Calculated properties

With r²SCAN+rVV10, we obtain for the (100) surface plane of scandium nickel borocarbide (ScNi₂B₂C) in I4/mmm, No. 139 (5.0-Å-thick slab) a calculated band gap of 0.00 eV. As measured, bulk ScNi2B2C (I4/mmm) has a band gap of 0 eV (a metal, no gap).
With PBEsol, we obtain for CuSnBi in F4̄3m, No. 216 a unit-cell parameter a of 6.578 angstrom, a density of 9.129 g/cc, an average nearest-neighbor distance of 2.848 angstrom and a mean separation ⟨d⟩ between tin and its 4 closest neighbors of 2.848 angstrom.
With AM05, we obtain for a neutral Sb-on-Br antisite in Sr3SbBr3 in Pm-3m (28-atom cell, from the pure elements) (remark: doubtful: it includes the strain energy of another functional's geometry) a ΔEf of 4.19 eV.
With r2SCAN, we obtain for a neutral H interstitial in Mg2Y3CrS8 in R-3m (28-atom cell) a total spin magnetic moment of the cell of 7 μB and a maximum spin magnetic moment on a single atom of 3.338 μB.
With HSE12s, we obtain for Fe₂Co₂Ni in R3m, No. 160 a DOS within ~0.2 eV of EF of 0.362 states/eV per atom, a spin polarization near the Fermi level of -42.82 % and a maximum spin magnetic moment on a single atom of 3.401 μB.
Calculations on HfZrTiS₃Se₃ in R3, No. 146 with rev-vdW-DF2 yield a strong-absorption edge at α = 10 × 10⁴ cm⁻¹ of 1.042 eV, a reflectance at 589 nm of 39.55 %, a refractive index at 589 nm of 2.331, an extinction coefficient at 589 nm of 2.081, a refractive index at 193 nm of 1.629 and an extinction coefficient at 193 nm of 1.635.
Calculations on ZrRhZnIn(110) surface in F4̄3m, No. 216 (6.9-Å-thick slab) with r²SCAN+SOC yield a WF of 4.16 eV.
With HISS+SOC, we obtain for the (110) surface of V2WRh in P4/mmm (4.3 Å film) a DOS within ~0.2 eV of EF of 0.540 states/eV per atom.
With HSE06, we obtain for a neutral Hg vacancy in BeHg3Te4 in P-43m (32-atom cell, from the pure elements) (remark: doubtful: it includes the strain energy of another functional's geometry) a ΔEf of 2.23 eV.
Calculations on TiWNi₂Si₂(010) surface in P2₁/m, No. 11 (7.2-Å-thick slab) with PBEsol yield a surface formation energy of 2.89 J/m^2.
With HSE12s, we obtain for ZrScCo₄Al₂ in P4/mmm, No. 123 a calculated band gap of 0.00 eV.
Calculations on BiSb₃Te₆ in Pm, No. 6 with GLLB-SC yield an effective mass of electrons of 0.12 m₀.
With HSE06, we obtain for WCo₃Al₂(110) surface in P4/mmm, No. 123 (3.9-Å-thick slab) a magnetization M of 0.51 μB/atom.
Calculations on Sc₆Te₃S₂ in C2, No. 5 with r²SCAN+SOC yield a ΔHf of -1.40 eV per atom.
Calculations on Se substituting for S (3-fold site) in Bi4As2S3 in P-3m1 (1 in 12) with rVV10 yield a ΔE_sub of 0.12 eV.
Calculations on BaAuSn in P6₃/mmc, No. 194 with OFR2 yield a DOS within ~0.2 eV of EF of 0.972 states/eV per atom.
With HSE06, we obtain for Zr₂TiGeO₈ in P2, No. 3 a calculated largest spacing between adjacent energy levels near the Fermi level of 4.705 eV and a calculated energy separation between the highest filled and lowest empty states of 4.705 eV.
With HSE06, we obtain for LaNiBi in F4̄3m, No. 216 (remark: doubtful: it includes the strain energy of another functional's geometry) a ΔHf of -0.86 eV per atom.
Calculations on Ag₃VSe₄ in P4̄3m, No. 215 with SCAN+rVV10 yield a hole conductivity effective mass (directional harmonic mean) of 0.573 m₀.
Calculations on W substituting for Sn in L12 Pd3Sn in Pm-3m (1 in 8) with r²SCAN-L yield a ΔE_sub of 2.34 eV.
With PBEsol, we obtain for the point defect Ni_{Co} in full-Heusler MnCo₂Al (doped with 6.25% nickel) a DOS within ~0.4 eV of EF of 0.607 states/eV per atom, a spin polarization near the Fermi level of 67.58 %, a total spin magnetic moment of the cell of 33.03 μB and a maximum spin magnetic moment on a single atom of 2.662 μB.
With r²SCAN+D3(BJ), we obtain for In4SbSe3 in I4/mmm a ΔHf of -0.48 eV per atom.
Calculations on the (100) surface of AlHfNbO6 in P42nm (4.7 Å film) with HISS+SOC (remark: doubtful: it includes the strain energy of another functional's geometry) yield a surface formation energy of 1.23 J/m^2.
With optB88-vdW, we obtain for the point defect Siᵢ⁰ in PtAl₄Si in R3̄m, No. 166 (24-atom host supercell) (remark: doubtful) a DOS within ~0.4 eV of EF of 0.267 states/eV per atom.